Within r²SCAN, tetragonal Au1 In1 Zr6 (#123) is found to have a states at Fermi level with spin-orbit coupling of 0.91 per eV per atom. tetragonal Hf1 In1 Sc14 (#123) was studied in r²SCAN, where its states at Fermi level with spin-orbit coupling equals 1.24 per eV per atom. Within r²SCAN, trigonal Hf1 Mn8 Mo3 (#156) is found to have a states at Fermi level with spin-orbit coupling of 0.69 per eV per atom. tetragonal La2 Mg1 Sn2 (#127) was studied in r²SCAN, where its states at Fermi level with spin-orbit coupling equals 0.42 per eV per atom.